Calculated properties

Task: estimate the r2SCAN+rVV10 result for ZnInAlAs2Te (space group Cm).
Answer: bulk modulus 62 GPa

Q: What does r2SCAN+U give for rhombohedral CsFe3V2O10 (space group R3)?
A: The bulk modulus is 77 GPa.

Q: What does r2SCAN+rVV10 give for monoclinic CoMnO3(OH) (space group Pm)?
A: The bulk modulus is 214 GPa.

Q: What does r²SCAN give for tetragonal niobium(III) oxide (space group P4/m)?
A: The bulk modulus is 227 GPa.

Q: What does r²SCAN give for orthorhombic Ti4Mn4AlH2 (space group Cmcm)?
A: The bulk modulus is 70 GPa.

Task: estimate the PBEsol result for Pr4Mn8GeSi3C4 (space group Pm).
Answer: bulk modulus 136 GPa

Q: What does r²SCAN give for cubic Cd3RhO6 (space group Ia-3)?
A: The bulk modulus is 140 GPa.

Q: What does PBEsol give for cotunnite-type zirconia (space group Pnma)?
A: The bulk modulus is 247 GPa.
Experimentally, ZrO2 (Pnma) has a bulk modulus of 332 GPa (cotunnite, high-pressure phase).